Calculated properties

With r2SCAN+rVV10, we obtain for a single Sb adatom on monolayer WS2 a shortest distance to an S atom at the transition state of the lowest-barrier hop of 3.58 Å, a height above the topmost atom of the clean surface at the saddle point of the lowest-barrier hop of 3.23 Å, a Bader charge at the saddle point for the most favorable hop of 0.06 e and a magnitude of the adatom's Hirshfeld spin moment at the transition state of the lowest-barrier hop of 2.76 μ_B.